## TaLi2SbO6 [R3, no. 146]
PBE results
formation energy: -2.15 eV per atom

## hafnium tin oxide (HfSnO4) [P-4m2, no. 115]
PBE results
volume: 11.8 Å³ per atom

## TiSiO4 [I41md], -1.5% biaxial strain in the (100) plane
PBE results
volume: 9.1 Å³ per atom

## KO3Br [R3m], -3% biaxial strain in the (0001) plane, other dimensions held
PBE+D3 results
hole mass (harmonic mean over directions): 1.245 m_e
energy relative to the unstrained cell: 7.452 meV/atom
mean in-plane stress, positive in tension: -2.231 GPa

## hexagonal Ge2Bi2Te5 [P-3m1, no. 164]
HSE06@PBE results
calculated band gap: 0.97 eV

## AlOCl, nanosheet
PBE+U results
electron affinity: 1.88 eV

## titanium iridium platinum silicide (Ti2IrPtSi4) [Pm, no. 6], [010]–[100] shear strain: +2.25%
r²SCAN+D3(BJ)-ATM results
density of states within about 0.2 eV of the Fermi level: 0.403 states/eV per atom

## Cu2ZnTiS4 [I-42m]
PET-MAD-S 1.6 (machine-learned potential) results
remark: without LO-TO splitting
highest zone-center phonon frequency: 391 cm⁻¹